cobalt diffusion along the Σ5 (210)[001] symmetric tilt grain boundary in fcc copper by r2SCAN (remark: this method missed its lab check) -> segregation energy from its most stable site in bulk Cu (negative if bound) -0.01 eV